Computed values

Fe5CoGa2 intermetallic [P4/mmm, No. 123]; DFT-r2SCAN; total magnetic moment per atom 1.8 μB/atom
MgTi3Ru2Pt2 [P4/nmm]; DFT-PBE; total magnetic moment per atom 0.0 μB/atom
sodium bismuth ruthenium oxide Na2BiRuO6 [R-3, No. 148]; DFT-r2SCAN; D_calc 5.69 g cm⁻³; cohesive energy 4.06 eV per atom
NaIrS2O8 [C2/m, No. 12]; DFT-r2SCAN; D_calc 4.61 g cm⁻³; signed distance to the hull of all other phases (positive above) -3 meV atom⁻¹; cohesive energy 4.45 eV per atom